Computed values

According to transition-state theory on r²SCAN+rVV10 (no better than guessing on published processes), the initial uptake of tricarbonyl(trimethylenemethane)ruthenium after the inhibitor aniline (100 Pa; a layer with a one-molecule gap in each cell wherever it stays) on bare Ru(0001) versus amorphous Si2N2O with 1.7 NH2, 3.4 OH and 3.4 NH per nm² (partial pressure of the precursor: 10 Pa) (remark: this method missed its lab check on sticking probabilities; first steps on ideal surfaces, not a film's selectivity; one patch of a glass that a learned potential made; the limits are for a further step that takes 1 s or no time; the slab has a lower form; this approach missed its lab check on selectivity; uptake on Ru(0001) may be too high) has a lower limit of log_10[R_uptake(Ru(0001))/R_uptake(Si2N2O)] at 150 °C of 9.1, a lower limit of log_10[R_uptake(Ru(0001))/R_uptake(Si2N2O)] at 250 °C of 8.3, a lower limit of log_10[R_uptake(Ru(0001))/R_uptake(Si2N2O)] at 350 °C of 7.7, an upper limit of the common logarithm of the uptake rate on Ru(0001) divided by that on Si2N2O, 150 °C of 12.5, an upper limit of the common logarithm of the uptake rate on Ru(0001) divided by that on Si2N2O, 250 °C of 13.6 and an upper limit of the common logarithm of the uptake rate on Ru(0001) divided by that on Si2N2O, 350 °C of 12.3.